Computed values

compound  system  method  remark  result
amorphous SiO2 bearing 4.1 OH groups per square nanometer  F atom (bonded to Si of the surface) of reacted BF3 (split into BF2 (on O) and F (on Si)), coverage 0.69 per nm²  r2SCAN ΔSCF on r2SCAN+rVV10 geometries  not checked against measurements; one small patch, and a learned potential made the glass; the surface is metastable, as it has a lower form; other products may be lower  F 1s XPS chemical shift referenced to the F atom bonded to B in the free BF3 molecule -1.51 eV; initial-state contribution to the F 1s core-level shift relative to F bonded to B in gas-phase BF3 0.12 eV; final-state effect on the F 1s core-electron binding energy shift from F bonded to B in gaseous BF3 -1.63 eV
the aqueous conversion of [TiO(CH4N2O)(OH)2(H2O)2] (distorted octahedral, singlet, ligand bound by 1 carbonyl O) to [TiO(CH4N2O)(OH)2] (tetrahedral, singlet, ligand bound by 1 carbonyl O)  balanced by liquid water; ligand, in any protonation state: urea  LC-ωPBE-D3(BJ)/SMD//B3LYP-D4 with no outer waters  not checked against measurements  standard Gibbs energy change (ΔG°, 25 °C) -14.0 kJ mol⁻¹
AsH3 on an unsupported h-BN monolayer  coverage 0.74 per nm², intact  r2SCAN+rVV10  not checked against measurements  adsorption energy E_ads (negative = exothermic) -0.20 eV
Si dangling bond (backed by two O and one Ge) near the interface of SiO2 on Ge(001)  1.1 Å into the amorphous SiO2 from interface 2, total charge +1, reaction: Si-H + H in a bond of the channel → bare Si + H2  HISS  one path at one site in one model; the bonds that change differ from those named; more than one step, with one saddle converged; the same calculation in HSE06 missed its lab check  saddle-point energy measured from the separated neutral dangling bond, H2 in vacuum and a hole at the valence band maximum of germanium 1.16 eV
gas-phase EI fragmentation pathway CHBrI + e⁻ → CHBr + I⁺ + 2e⁻  -  CCSD(T)//ωB97X-D3(BJ)  not checked against measurements; a ground state's spin is unsure; spin-contaminated  reaction threshold energy from thermochemistry at 0 K 12.61 eV
the gas-phase dissociation InMe2(OH) → InMe(OH) + CH3  -  PBE0-D3(BJ)//ωB97X-D3(BJ)  not checked against measurements  dissociation energy at 0 K 2.52 eV
one Ag dopant at a first-layer Cu lattice site of the Cu(110) slab  -  r2SCAN+rVV10 on rescaled rev-vdW-DF2 geometries  the same calculation in rev-vdW-DF2 missed its lab check on pure metals  reaction energy ΔE for host + Ag(s) → Ag-substituted host + Cu(s) -0.19 eV; segregation energy E_seg with respect to the same type of site at a depth of 3.7 Å (negative if this site is favoured) -0.70 eV
amorphous In-Ga-Zn oxide (In:Ga:Zn = 4:2:3)  metal with a share of the trapped electrons at interstitial H (charge -1; with two electrons trapped on metals)  r2SCAN ΔSCF  not checked against measurements; a learned potential made the glass; most sites may ionize in a larger cell; some sites include a lasting rearrangement of the glass; most sites are probably less stable than at charge +1  1σ width of the In 3d core-level shift (CLS) distribution for the 28 sites where that species is In 0.28 eV; 1σ width of the Zn 2p core-level shift (CLS) distribution for the 5 sites where that species is Zn 0.30 eV
Hf(OMe)4 adsorbed on hydroxylated anatase TiO2(001), with 4.7 terminal OH per nm²  coverage 0.78 per nm², intact  ωB97M-V//r2SCAN+rVV10  not checked against measurements; the real surface's reconstruction is left out; counts from the monomer, though the vapour can be largely dimers  adsorption energy E_ads (negative = exothermic) -2.85 eV
Mg atom inserted into amorphous MgSiO3  mean over cells' lowest sites  r2SCAN+rVV10 on r2SCAN geometries  not checked against measurements; a learned potential made the glass; a charge between them is left out, as it didn't stay on the guest  (0/2+) defect level above the top of the valence band 3.20 eV
methyl-terminated OSG (SiCOH) with Me/Si ≈ 0.67 (Si27C18O45H54 cell)  one Kr atom, at one cell's bottleneck, centred 2.53 Å from the nearest atom of the undisturbed glass, closest contact Kr to H 2.77 Å  r2SCAN on r2SCAN+rVV10 geometries  not checked against measurements; the glass is a bond-switching model  permeation energy barrier ΔE_perm (top of the easiest pathway through the glass, with the free gas as zero) 0.44 eV; diffusion barrier (highest point on the lowest-barrier path through the glass, relative to the lowest-energy site) 0.48 eV
amorphous oxide with a metal composition of In:Ga:Zn = 1:3:6  O atom (neighbours Ga at 1.85 Å (which has 3 O), Ga at 1.85 Å (4 O), Zn at 2.05 Å (4 O); 2.96 Å from the defect) at an O vacancy (charge +1; the missing O was bonded to 2 Ga and 2 Zn; nearest metals Ga at 1.8 Å, Zn at 1.9 Å, Ga at 2.4 Å, Zn at 2.4 Å and Ga at 3.5 Å)  HSE06 on r2SCAN geometries  a learned potential made the glass; this form is never the stable one in HSE06  Ns↑ − Ns↓ in the atom's PAW sphere 0.006 electrons; p component of the local spin magnetization in the PAW sphere 0.056 electrons